Calculations on interstitial Cu in alpha-Al2O3 (R-3c) (net spin 2 μB at charge +3 and 1 μB at charge +2) with DFT (r2SCAN) (remark: this method missed its lab check) yield a (3+/2+) CTL above the VBM of 0.48 eV and a (3+/2+) CTL below the CBM of 6.67 eV. With r2SCAN on r2SCAN+rVV10 geometries, we obtain for a Cl atom (bonded to Si; one of 2 alike) of intact adsorbed SiH2Cl2 on β-Si3N4(10-10) surface with 4.5 NH2 and 4.5 NH groups per nm² (coverage 0.76 per nm²) a Cl Bader charge (ground state) of -0.80 e, a final-state Bader charge of Cl, including the core-hole charge of 0.00 e and a Bader electrons gained by the adsorbate upon core-hole creation (overestimates the charge transfer) of 0.14. With r2SCAN on r2SCAN+rVV10 geometries, we obtain for a surface Ru atom (bonded to 9 Ru, and to 2 C and Co of the adsorbate; 0.1 Å above the adsorbate-free surface's top heavy atom; one of 2 alike) beside intact adsorbed dicobalt hexacarbonyl tert-butylacetylene on bare Ru(0001) (coverage 0.63 per nm²) (remark: partly dissociated, with a bond stretched by over 18%) a Ru Bader charge (ground state) of 0.16 e and a final-state Bader charge of Ru, including the core-hole charge of -0.16 e. With DFT (r2SCAN), we obtain for Mg on Ga's site next to interstitial Li in wurtzite GaN (P63mc) (in its lowest form at each charge) (remark: not checked against measurements) a lowest principal value of the force dipole tensor at defect charge q = 0 (positive when it dilates the crystal) of 6.7 eV, an intermediate eigenvalue of the elastic dipole tensor in charge state 0 (positive for lattice expansion) of 8.6 eV and a P1 in the 0 charge state (elastic dipole principal values ordered P1 ≥ P2 ≥ P3, positive for dilatation of the crystal) of 9.9 eV. With ωB97M-V/SMD//B3LYP-D4, we obtain for the aqueous Si(OSiH3)(OH)2-OSiH3 + OH⁻ reaction (Si–O cleavage, SiO2 cluster model) (6 further explicit waters, etchant at 1 mol/L, associative path) (remark: this method missed its lab check) an electronic energy of the reactant complex relative to the isolated reactants of -97.6 kJ mol⁻¹, a ΔEel(separated reactants → TS1, Si–O formation + H transfer) of -40.7 kJ mol⁻¹, an electronic energy ΔE of the addition intermediate referenced to the free reactants of -81.2 kJ mol⁻¹, a TS2 electronic energy (Si-O bond breaks, vs. free reactants) of -54.1 kJ mol⁻¹ and a product complex (PC) electronic energy relative to infinitely separated reactants of -90.2 kJ mol⁻¹. With RPBE-D3//r2SCAN+rVV10, we obtain for GaMe3 adsorbed on AlN(0001), with three F for every four top Al atoms (coverage 1.00 per nm², intact) (remark: not checked against measurements; the slab has an unscreened polarization field; at best metastable, as a reacted form is lower in r2SCAN+rVV10; a bond of the surface opens) an E_ads (negative for stable adsorption) of -1.90 eV. With DFT (PBEsol), we obtain for Ag-site V impurity at the edge dislocation (b = 1/2⟨110⟩) in silver (Fm-3m, No. 225) (Burgers vector 1/2⟨110⟩, line along ⟨112⟩, glide plane (111), one defect per 9.9 Å of line) a nearest-neighbor distance of V in the bulk of 2.85 Å, a Löwdin atomic charge on V (bulk) of 0.15 e and a local magnetic moment of V in the bulk host (Hirshfeld partitioning) of 2.50 μB. With HSE06 ΔSCF on r2SCAN+rVV10 geometries, we obtain for an F atom (bonded to Si; accepting an H bond from O) of intact adsorbed SiF4 on hydroxylated m-ZrO2(-111) slab with 4.5 bridge-bonded OH per nm² of surface (coverage 0.75 per nm²) (remark: not checked against measurements; a bond of the surface opens) a F 1s XPS chemical shift referenced to the F atom bonded to Si in the free SiF4 molecule of -4.58 eV. With RPBE on r2SCAN geometries, we obtain for Ag migration by the vacancy mechanism in VN (P-6m2) (on N's site, paired with a vacancy of N, rich limits set by the pure elements or spontaneous vacancies, ignoring other compounds) (remark: the same calculation in r2SCAN missed its lab check; an upper bound; diffusion in real samples may be far faster) an activation energy for diffusion including vacancy formation in the vanadium-rich limit of 3.13 eV and an activation energy for diffusion including vacancy formation in the nitrogen-rich limit of 5.08 eV. With r2SCAN+rVV10, we obtain for a ferroelectric o-phase (Pca21) Hf0.5Zr0.5O2 (001) layer between two grounded N-terminated TiN (111) contacts (8 cation planes thick, ordered alloy, rock-salt TiN strained to fit the film, abrupt single-domain model, polarization counted from cubic fluorite, with 1/2 O added for each outermost cation at its top interface, polarized toward the top interface) (remark: not checked against measurements; an electrode reconstructed) a normalized out-of-plane polarization P/P_bulk in the middle of the film of 106 %. With rev-vdW-DF2, we obtain for the band of the bend of OH bonded to Si (one mode per cell) at the reacting site after the step O-H* + Hf(NEt2)4 → O-Hf(NEt2)3* + HNEt2 on (101) surface of α-cristobalite SiO2 with 4.9 Q³ silanols/nm² (1.6 nm² cell) (remark: such values missed their lab check in r2SCAN+rVV10; the product may have lower forms) a band position (harmonic approximation) of 1215 cm^-1. Calculations on random substitution of tungsten by sulfur in tungsten (Im-3m, No. 229) (12.0 per 100 lattice sites) with DFT (PBEsol) (remark: not fully relaxed) yield a typical nearest-neighbour S–S separation of 3.06 Å, a typical nearest-neighbor distance from S to W of 2.39 Å and a typical nearest-neighbour W–W separation of 2.67 Å. With rev-vdW-DF2, we obtain for CH3C(CH2)CH3 on the mixed aluminum/ruthenium-terminated RuAl (110) surface a closest C(ads)–Ru(surf) contact of 2.19 Å, a closest C(ads)–Al(surf) contact of 2.42 Å, an adsorbate C–H bond length of 1.15 Å and a r_max(C–C), adsorbate-internal bonds of 1.52 Å. Calculations on the F-43m SiGe host with lead incorporated at 1.56% of the silicon lattice positions (3.7×10²⁰ cm⁻³) (ordered alloy, periodic array of neutral dopants, at the undoped r2SCAN lattice, no spin-orbit coupling) with LAK on r2SCAN geometries (remark: not checked against measurements) yield a height of the L valley above the bottom of the conduction band in the pure host of 0.451 eV and a dopant-induced change in the L-valley offset from the conduction band edge of -0.027 eV. Calculations on randomly placed Zr atoms on Al sites in Zr3Al (Pm-3m) (5.8 per 100 lattice sites, or 23% of the Al sites) with LDA on PBEsol geometries yield a g(EF), electronic density of states per atom at the Fermi level of 1.0 states/(eV atom). Calculations on an ordered monolayer of the thiol C2H6S (R-SH → RS* + ½ H2, R = ethyl) on pristine (111) facet of Rh with optB88-vdW on rev-vdW-DF2 geometries (remark: this kind of calculation missed its lab check) yield a most stable coverage by energy per molecule (among 4.02, 4.6 and 5.36) of 4.02 molecules/nm². Calculations on a Mg–W defect pair (Mg_{Hf}–W_{Hf}) in m-hafnia (in its lowest form at each charge) with hybrid DFT (HSE06) (remark: not checked against measurements) yield a (-/2-) CTL above the VBM of 4.00 eV, a pressure coefficient of ε(-1/-2) − EV of 18 meV/GPa and a d(EC − ET)/dp, -1/-2 level of -18 meV/GPa. Calculations on aqueous-phase Si–As bond cleavage of SiF3–AsH2 by the OH⁻ anion (cluster model of Si doped with As) (3 further explicit waters, etchant at 1 mol/L, associative path) with ωB97M-V/C-PCM//B3LYP-D4 (remark: this method missed its lab check) yield a G_rel of the reactant complex (RC) at 25 °C, with the infinitely separated reactants set to zero of 46.0 kJ mol⁻¹, a ΔG(INT1, adduct) at 25 °C relative to separated reactants of -75.6 kJ mol⁻¹, a Gibbs energy at 25 °C of the second transition state, where the silicon–arsenic bond breaks, referenced to infinitely separated reactants of -43.1 kJ mol⁻¹, a G_rel of intermediate 2 after bond scission and attachment of a new group to the center (25 °C, reference: separated reactants) of -55.8 kJ mol⁻¹, a G_rel of intermediate 3 (bond cleaved, new substituent on the central atom, 25 °C, zero at isolated reactants) of -40.9 kJ mol⁻¹ and a ΔG of the product complex vs. separated reactants (25 °C) of -156.7 kJ mol⁻¹. Calculations on a vacancy of O in rutile TiO2 (P42/mnm) (net spin 0 μB at charge +2 and 1 μB at charge +1) with DD-r2SCAN (remark: depends on the cell's size; such values missed their lab check) yield a vertical optical ionization energy, electron to the conduction band, initial charge state +1 of 1.20 eV. With r2SCAN+rVV10, we obtain for an O dopant on a Te site in ordered Mg0.75Cd0.25Te (P-43m, No. 215) (an ordered alloy) an oxygen Bader net charge at a total defect charge of 0 of -1.74 e, an oxygen Bader net charge at a total defect charge of -1 of -1.76 e and an oxygen Bader net charge at a total defect charge of -2 of -1.77 e. With PBEsol on r2SCAN geometries, we obtain for Cd diffusion by exchange with a vacancy in vanadium aluminum carbide (P63/mmc, No. 194) (on Al's site, paired with a vacancy of Al) (remark: the same calculation in r2SCAN missed its lab check) an activation energy of diffusion at a fixed vacancy concentration of 0.77 eV. With PBEsol ΔSCF on r2SCAN+rVV10 geometries, we obtain for an N atom (in a molecule with no bond to the surface; bonded to 2 C) of intact adsorbed 1,2,4-triazole on Si(100)-(2×1) with one OH and one H coadsorbed on each dimer in a non-alternating arrangement along the row (coverage 0.85 per nm²) (remark: not checked against measurements; the surface is metastable, as it has a lower form) a core-level N 1s binding-energy shift (relative to N bonded to 2 C in gaseous triazole) of -1.29 eV. With rev-vdW-DF2, we obtain for Al(EtCp)(CH3)2 adsorbed on Al-terminated Ni2Al3(10-11) (remark: an adsorbate's ring lies on the surface, and has nearly left its metal) a nearest-neighbour distance from adsorbate Al to surface Al of 2.67 Å, a closest C(ads)–Al(surf) contact of 2.07 Å, a longest Al–C bond in the adsorbed species of 2.37 Å and a r_max(C–C), adsorbate-internal bonds of 1.57 Å. Calculations on a Ti atom (in C9H21O3Ti; bonded to 3 O, and to Si of the surface) of the adsorbed product of the step Si-H* + Ti(OiPr)4 → Si-Ti(OiPr)3* + iPrOH on Si0.5Ge0.5(100)-(2×1), with one H on each dimer atom (coverage 0.82 per nm²) with HSE06 ΔSCF on r2SCAN+rVV10 geometries (remark: its lab check passed, but had no case like this; one random arrangement of the alloy; its calibration, in a metal, may not carry over; the product may have lower forms; less sure, as electrons probably drifted into a level that the hole pulls down; less sure for a transition metal in a compound) yield a Ti 2p3/2 BE (vs. E_vac of the adsorbate-free surface, one-point calibration to experiment) of 460.88 eV.